* β-Si$_{3}$N$_{4}$(0001) with 6.0 NH$_{2}$/nm² and 6.0 NH/nm², band of the rock of CH3 bonded to N (the 3rd highest in wavenumber of 3 such; 4 modes per cell) at the reacting site before the step N-Hf(NH2)(NMe2)2* + NH3 → N-Hf(NH2)2(NMe2)* + HNMe2 (earlier: Hf(NMe2)4 binds at N-H and loses NMe2 as HNMe2, then NH3 replaces the grafted group's NMe2 with NH2, releasing HNMe2), 1.5 nm² cell: r2SCAN+rVV10 (remark: such values missed their lab check in r2SCAN+rVV10) position of the band's lowest-lying mode in the harmonic approximation 1075 cm^-1, maximum harmonic wavenumber among the band's modes 1102 cm^-1
* gas-phase dissociative ionization e⁻ + NiH(iPr-amd) → Ni(iPr-amd) + H⁺ + 2 e⁻, iPr-amd: N,N'-diisopropylacetamidinato: B2GP-PLYP-D3(BJ)//ωB97X-D3(BJ) (remark: not checked against measurements) thermochemical threshold E$_{th}$(0 K) 15.63 eV
* orthorhombic Hf0.5Zr0.5O2(100) on amorphous SiO2, Hf atom (bonded to 6 O at 1.97 to 2.40 Å; 3.1 Å from the defect's centre; 1.3 Å into the orthorhombic Hf0.5Zr0.5O2 from the interface) at an O vacancy with added N (charge +5; 1.4 Å into the amorphous SiO2 from the interface) in a stack: r2SCAN ΔSCF on HSE06 geometries (remark: atoms' shifts narrowly missed their lab check; one small model of the interface; the alloy is an ordered stand-in; includes a wider rearrangement of the stack; atoms move off their sites; a final state kept from drawing electrons into an empty level; the frozen core made Hf's shifts 21% too large in test molecules) ΔBE (Hf 4f, same atom, with defect minus without) 1.09 eV
* vanadium metal in Im$\bar{3}$m, Cl–vacancy complex: r2SCAN meta-GGA (remark: not checked against measurements; run without spin, though r2SCAN would give the crystal moments) log₁₀(N$_{vac}$/N$_{host}$) for a trapped Cl fraction of 0.5 at T = 100 °C -33.8, log₁₀(N$_{vac}$/N$_{host}$) for a trapped Cl fraction of 0.5 at T = 400 °C -19.4, log₁₀(N$_{vac}$/N$_{host}$) for a trapped Cl fraction of 0.5 at T = 800 °C -12.7